## CH3N(C)CH2C(CH)O adsorbate on Ni(111)
rev-vdW-DF2 results
d(C_ads–Ni_surf), shortest: 1.83 Å
d(O_ads–Ni_surf), shortest: 1.91 Å
max. C-N bond length (adsorbate): 1.48 Å
r_max(C–C), adsorbate-internal bonds: 1.54 Å
length of the C–O bond in the adsorbed state: 1.31 Å